Computed values

Task: estimate the r²SCAN result for PtSe (P42/mmc).
Answer: D_calc 10.51 g/cm³, energy relative to competing phases 17 meV per atom and cohesive energy 4.48 eV per atom

Q: What does r²SCAN give for Mo2Na2O7 (Cmce)?
A: The modulus of elasticity in shear is 27 GPa and the Young modulus is 68 GPa.